InGaZnO$_4$ in the amorphous state, O atom (neighbours Ga at 1.81 Å (which has 4 O), In at 2.12 Å (6 O), In at 2.32 Å (6 O)), sample 5, generated by quenching, no defect introduced, smeared by 1 eV, energy axis anchored to the peak position measured for ZnO by r2SCAN with half a core hole (remark: not checked against measurements; a learned potential made the glass) -> peak absorption cross section at the oxygen K edge (1st peak out of 3) 0.91 Mb, cross section at the 2nd of 3 maxima in the O K-edge NEXAFS 1.04 Mb, peak absorption cross section σ$_{peak}$ at the oxygen K edge (3rd peak out of 3) 0.50 Mb
amorphous In-Ga-Zn oxide (In:Ga:Zn = 3:1:1), O atom (neighbours Ga at 1.91 Å (which has 4 O), Zn at 2.01 Å (4 O), Zn at 2.02 Å (4 O), In at 2.47 Å (6 O)), defect-free, quenched sample 1, 1 eV broadening, energy scale calibrated to ZnO's measured peak by r2SCAN with half a core hole (remark: not checked against measurements; a learned potential made the glass) -> X-ray absorption cross section at the single peak of the oxygen K edge 1.13 Mb
amorphous mixed oxide of indium, gallium and zinc in the atomic proportions 1:3:2, O atom (neighbours Ga at 1.86 Å (which has 5 O), Ga at 1.87 Å (4 O), In at 2.18 Å (5 O)), sample 3, generated by quenching, no defect introduced, smeared by 1 eV, energy axis anchored to the peak position measured for ZnO by LAK with a full core hole on r2SCAN geometries (remark: not checked against measurements; a learned potential made the glass) -> peak absorption cross section at the oxygen K edge (1st peak out of 4) 0.95 Mb, cross section at the 2nd of 4 maxima in the O K-edge NEXAFS 0.66 Mb, peak absorption cross section σ$_{peak}$ at the oxygen K edge (3rd peak out of 4) 0.63 Mb, oxygen K-edge X-ray absorption cross section at peak 4 of 4 0.37 Mb
amorphous mixed oxide of indium, gallium and zinc in the atomic proportions 4:2:3, O atom (of a hydroxyl; neighbours In at 2.23 Å (which has 5 O), In at 2.26 Å (6 O), In at 2.31 Å (5 O); H at 0.995 Å; 1.0 Å from the defect) at interstitial H (charge +1; as a hydroxyl; nearest metals In at 2.6 Å, In at 2.6 Å, In at 2.7 Å, Ga at 2.8 Å and In at 3.0 Å), convolved with a 1 eV broadening function, energies calibrated on the observed peak of ZnO by r2SCAN with a full core hole (remark: not checked against measurements; a learned potential made the glass) -> peak absorption cross section at the oxygen K edge (1st peak out of 3) 0.89 Mb, cross section at the 2nd of 3 maxima in the O K-edge NEXAFS 1.25 Mb, peak absorption cross section σ$_{peak}$ at the oxygen K edge (3rd peak out of 3) 0.36 Mb
amorphous mixed oxide of indium, gallium and zinc in the atomic proportions 10:1:1, O atom (neighbours Ga at 1.84 Å (which has 4 O), In at 2.08 Å (5 O), In at 2.13 Å (5 O)), sample 1, generated by quenching, no defect introduced, smeared by 1 eV, energy axis anchored to the peak position measured for ZnO by LAK with a full core hole on r2SCAN geometries (remark: not checked against measurements; a learned potential made the glass) -> peak absorption cross section at the oxygen K edge (1st peak out of 2) 0.99 Mb, cross section at the 2nd of 2 maxima in the O K-edge NEXAFS 0.60 Mb
non-crystalline In-Zn oxide of metal composition In:Zn = 1:1, O atom (neighbours Zn at 1.97 Å (which has 3 O), In at 2.12 Å (5 O), In at 2.23 Å (5 O), In at 2.27 Å (6 O); 2.7 Å from the defect) at an O vacancy (charge +2; the missing O was bonded to 2 In and 2 Zn; nearest metals Zn at 2.3 Å, In at 2.5 Å, In at 2.7 Å, Zn at 3.1 Å and Zn at 3.2 Å), convolved with a 1 eV broadening function, energies calibrated on the observed peak of ZnO by r2SCAN with a full core hole (remark: not checked against measurements; a learned potential made the glass) -> peak absorption cross section at the oxygen K edge (1st peak out of 2) 1.09 Mb, cross section at the 2nd of 2 maxima in the O K-edge NEXAFS 0.71 Mb
amorphous In-Ga-Zn oxide (In:Ga:Zn = 2:1:2), O atom (neighbours Zn at 1.95 Å (which has 4 O), In at 2.08 Å (5 O), Ga at 2.15 Å (5 O), Zn at 2.18 Å (5 O)), defect-free, quenched sample 2, 1 eV broadening, energy scale calibrated to ZnO's measured peak by r2SCAN with half a core hole (remark: not checked against measurements; a learned potential made the glass) -> peak absorption cross section at the oxygen K edge (1st peak out of 4) 0.83 Mb, cross section at the 2nd of 4 maxima in the O K-edge NEXAFS 0.92 Mb, peak absorption cross section σ$_{peak}$ at the oxygen K edge (3rd peak out of 4) 0.96 Mb, oxygen K-edge X-ray absorption cross section at peak 4 of 4 0.46 Mb
amorphous mixed oxide of indium, gallium and zinc in the atomic proportions 4:1:1, O atom (of a hydroxyl; neighbours In at 2.12 Å (which has 5 O), In at 2.21 Å (6 O), Zn at 2.36 Å (5 O); H at 0.984 Å; 0.98 Å from the defect) at interstitial H (charge +1; as a hydroxyl; nearest metals Ga at 2.5 Å, In at 2.5 Å, In at 2.5 Å, Zn at 2.7 Å and In at 3.3 Å), convolved with a 1 eV broadening function, energies calibrated on the observed peak of ZnO by r2SCAN with half a core hole (remark: not checked against measurements; a learned potential made the glass) -> peak absorption cross section at the oxygen K edge (1st peak out of 4) 0.90 Mb, cross section at the 2nd of 4 maxima in the O K-edge NEXAFS 0.91 Mb, peak absorption cross section σ$_{peak}$ at the oxygen K edge (3rd peak out of 4) 1.01 Mb, oxygen K-edge X-ray absorption cross section at peak 4 of 4 0.94 Mb
non-crystalline In-Zn oxide of metal composition In:Zn = 1:3, O atom (neighbours Zn at 1.92 Å (which has 4 O), Zn at 2.01 Å (4 O), Zn at 2.04 Å (4 O), In at 2.09 Å (6 O)), sample 3, generated by quenching, no defect introduced, smeared by 1 eV, energy axis anchored to the peak position measured for ZnO by r2SCAN with a full core hole (remark: not checked against measurements; a learned potential made the glass) -> peak absorption cross section at the oxygen K edge (1st peak out of 3) 0.87 Mb, cross section at the 2nd of 3 maxima in the O K-edge NEXAFS 0.83 Mb, peak absorption cross section σ$_{peak}$ at the oxygen K edge (3rd peak out of 3) 0.78 Mb
amorphous mixed oxide of indium, gallium and zinc in the atomic proportions 1:3:6, O atom (neighbours Zn at 1.88 Å (which has 3 O), Ga at 1.97 Å (4 O), Zn at 2.04 Å (4 O), Zn at 2.07 Å (4 O); 2.38 Å from the defect) at an O vacancy (charge +2; the missing O was bonded to 1 Ga and 3 Zn; nearest metals Ga at 2.1 Å, Zn at 2.4 Å, Zn at 2.4 Å, Zn at 2.6 Å and Zn at 2.9 Å), convolved with a 1 eV broadening function, energies calibrated on the observed peak of ZnO by r2SCAN with a full core hole (remark: not checked against measurements; a learned potential made the glass; includes a lasting rearrangement of the glass) -> peak absorption cross section at the oxygen K edge (1st peak out of 2) 1.12 Mb, cross section at the 2nd of 2 maxima in the O K-edge NEXAFS 1.11 Mb
amorphous mixed oxide of indium, gallium and zinc in the atomic proportions 1:2:1, O atom (neighbours Ga at 1.81 Å (which has 4 O), Ga at 1.92 Å (5 O), In at 2.19 Å (6 O); 1.67 Å from the defect) at an O vacancy (charge +2; the missing O was bonded to 3 Ga; nearest metals Ga at 2.0 Å, Ga at 2.1 Å, Ga at 2.2 Å, Zn at 2.7 Å and Zn at 3.1 Å), convolved with a 1 eV broadening function, energies calibrated on the observed peak of ZnO by LAK with a full core hole on r2SCAN geometries (remark: not checked against measurements; a learned potential made the glass) -> peak absorption cross section at the oxygen K edge (1st peak out of 3) 1.35 Mb, cross section at the 2nd of 3 maxima in the O K-edge NEXAFS 0.62 Mb, peak absorption cross section σ$_{peak}$ at the oxygen K edge (3rd peak out of 3) 0.50 Mb
amorphous mixed oxide of indium, gallium and zinc in the atomic proportions 3:1:2, O atom (neighbours Ga at 1.81 Å (which has 5 O), Zn at 2.01 Å (4 O), In at 2.09 Å (6 O), In at 2.48 Å (6 O)), sample 2, generated by quenching, no defect introduced, smeared by 1 eV, energy axis anchored to the peak position measured for ZnO by LAK with a full core hole on r2SCAN geometries (remark: not checked against measurements; a learned potential made the glass) -> peak absorption cross section at the oxygen K edge (1st peak out of 4) 0.91 Mb, cross section at the 2nd of 4 maxima in the O K-edge NEXAFS 0.82 Mb, peak absorption cross section σ$_{peak}$ at the oxygen K edge (3rd peak out of 4) 0.56 Mb, oxygen K-edge X-ray absorption cross section at peak 4 of 4 0.41 Mb
non-crystalline In-Ga oxide of metal composition In:Ga = 3:1, O atom (neighbours Ga at 1.84 Å (which has 4 O), In at 2.08 Å (5 O), In at 2.13 Å (5 O); 2.16 Å from the defect) at an O vacancy (charge +2; the missing O was bonded to 4 In; nearest metals In at 2.3 Å, In at 2.3 Å, In at 2.5 Å, In at 3.0 Å and In at 3.2 Å), convolved with a 1 eV broadening function, energies calibrated on the observed peak of ZnO by LAK with a full core hole on r2SCAN geometries (remark: not checked against measurements; a learned potential made the glass; includes a lasting rearrangement of the glass) -> peak absorption cross section at the oxygen K edge (1st peak out of 2) 1.16 Mb, cross section at the 2nd of 2 maxima in the O K-edge NEXAFS 0.34 Mb
amorphous mixed oxide of indium, gallium and zinc in the atomic proportions 1:1:2, O atom (neighbours Zn at 1.92 Å (which has 4 O), In at 2.13 Å (5 O), Ga at 2.16 Å (4 O), In at 2.21 Å (6 O); 2.45 Å from the defect) at an O vacancy (charge 0; the missing O was bonded to 2 Ga and 1 Zn; nearest metals Ga at 1.6 Å, Ga at 1.6 Å, Zn at 2.4 Å, Zn at 3.2 Å and Zn at 3.6 Å), convolved with a 1 eV broadening function, energies calibrated on the observed peak of ZnO by r2SCAN with half a core hole (remark: not checked against measurements; a learned potential made the glass) -> peak absorption cross section at the oxygen K edge (1st peak out of 2) 1.55 Mb, cross section at the 2nd of 2 maxima in the O K-edge NEXAFS 0.88 Mb
amorphous mixed oxide of indium, gallium and zinc in the atomic proportions 5:1:3, O atom (neighbours In at 2.11 Å (which has 6 O), In at 2.21 Å (6 O), In at 2.37 Å (6 O), In at 2.38 Å (5 O)), sample 2, generated by quenching, no defect introduced, smeared by 1 eV, energy axis anchored to the peak position measured for ZnO by r2SCAN with half a core hole (remark: not checked against measurements; a learned potential made the glass) -> peak absorption cross section at the oxygen K edge (1st peak out of 2) 1.24 Mb, cross section at the 2nd of 2 maxima in the O K-edge NEXAFS 1.05 Mb
amorphous In-Ga oxide (In:Ga = 1:1), O atom (neighbours Ga at 1.83 Å (which has 4 O), Ga at 1.83 Å (4 O), In at 2.11 Å (6 O)), defect-free, quenched sample 1, 1 eV broadening, energy scale calibrated to ZnO's measured peak by r2SCAN with a full core hole (remark: not checked against measurements; a learned potential made the glass) -> peak absorption cross section at the oxygen K edge (1st peak out of 2) 1.62 Mb, cross section at the 2nd of 2 maxima in the O K-edge NEXAFS 0.77 Mb
amorphous mixed oxide of indium, gallium and zinc in the atomic proportions 5:1:6, O atom (neighbours Zn at 1.96 Å (which has 4 O), Zn at 1.99 Å (5 O), Zn at 2.07 Å (4 O), In at 2.18 Å (5 O)), sample 4, generated by quenching, no defect introduced, smeared by 1 eV, energy axis anchored to the peak position measured for ZnO by r2SCAN with a full core hole (remark: not checked against measurements; a learned potential made the glass) -> peak absorption cross section at the oxygen K edge (1st peak out of 4) 0.92 Mb, cross section at the 2nd of 4 maxima in the O K-edge NEXAFS 1.03 Mb, peak absorption cross section σ$_{peak}$ at the oxygen K edge (3rd peak out of 4) 0.51 Mb, oxygen K-edge X-ray absorption cross section at peak 4 of 4 0.53 Mb